Calculated properties

r2SCAN ΔSCF on r2SCAN+rVV10 geometries gives a surface Hf atom (bonded to 6 O, and to O of the adsorbate; 1.8 Å below the adsorbate-free surface's top heavy atom) beside intact adsorbed H2O on hydroxylated m-HfO2(-111) slab with 2.3 singly coordinated and 2.3 bridge-bonded OH groups per nm² of surface (surface coverage 0.76 nm⁻²) (remark: its lab check passed, but had no case like this; its calibration, in a metal, may not carry over; less sure for a transition metal in a compound) a core-level Hf 4f7/2 binding energy (from the vacuum level of the adsorbate-free surface, calibrated to one measured line) of 21.48 eV.